First-principles data

(011) La2Pd4Cu3 surface in No. 64 by r²SCAN → surface energy per unit area 1.25 J m⁻²